DFT results

| Compound | Symmetry | System | Theory | Remark | Result |
|---|---|---|---|---|---|
| Sc6ZnTe2 | P-62m, No. 189 | (10-10) surface plane, 13.3 Å thick layer | PBEsol | - | mean density of states in a window of roughly ±0.2 eV centred on E_F 1.273 states/eV per atom |
| Nb2Sb12Te21 | P1, No. 1 | dopants on nearby sites | HSE06 | doubtful: it includes the strain energy of another functional's geometry | E_int of the pair (< 0 for attraction) 0.118 eV |
| MnRu4FeGa2 | P4/mmm, No. 123 | Zn on the Ga site (Zn_Ga) (site 1 of 2), 1 in every 8 substituted | PBEsol | - | mean density of states in a window of roughly ±0.4 eV centred on E_F 0.659 states/eV per atom; total magnetic moment per cell 20.1 μ_B; maximum local spin moment 2.615 μ_B |
| ZrPt3Se5Te3 | P3m1, No. 156 | neutral Se vacancy defect (Vac_Se) (site 3 of 5), 36 atoms/cell | BEEF-vdW | - | mean density of states in a window of roughly ±0.4 eV centred on E_F 0.381 states/eV per atom |
| IrRu4Ni3 | P2/m, No. 10 | - | r2SCAN | - | unit-cell edge length a 4.489 Å; b 2.638 Å; lattice parameter c 8.661 Å; volumetric mass density 12.68 g/cm³; mean nearest-neighbour (NN) spacing 2.586 Å; mean nearest-neighbour (NN) distance of iridium for a coordination number of 12 2.619 Å |
| ScGa2F9 | P-3m1, No. 164 | - | HSE06 | doubtful: it includes the strain energy of another functional's geometry | energy of mixing ΔE_mix (reference states: ScF3 and GaF3, both in space group Pm-3m) -6.738 meV per atom |
| Hf2NbSb | P4/mmm, No. 123 | Ti on the Nb site (Ti_Nb), 1 in every 8 substituted | BLYP | - | mean density of states in a window of roughly ±0.4 eV centred on E_F 0.752 states/eV per atom |
| MgZn2WN4 | I-42m, No. 121 | Sb on the Mg site (Sb_Mg), 1 in every 5 substituted | LDA | - | calculated largest gap near E_F 1.285 eV; calculated energy of the lowest unoccupied state relative to the highest occupied state 0.110 eV |
| BaLaFeNbO6 | I-4, No. 82 | S on the O site (S_O) (6-fold site), 1 in every 24 substituted | PBEsol+DMFT | - | highest long-lived on-site d-electron moment in the paramagnetic (PM) phase 3.829 μ_B; maximum instantaneous local moment of a d shell 3.856 μ_B |
| AlB2-type TaB2 | P6/mmm | Ag substituting for Ta, 1 in 24 | PET-OMat-S (machine-learned potential) | - | substitution energy E_sub 4.03 eV |
| Ga2TeS | - | neutral antisite Ga on the S sublattice (Ga_S) in a sheet, 48 atoms/cell | HSE06 | - | calculated largest gap near E_F 1.531 eV; calculated energy of the lowest unoccupied state relative to the highest occupied state 0.000 eV |
| GaGeSb | R-3m, No. 166 | - | SOGGA | - | mean density of states in a window of roughly ±0.4 eV centred on E_F 0.133 states/eV per atom |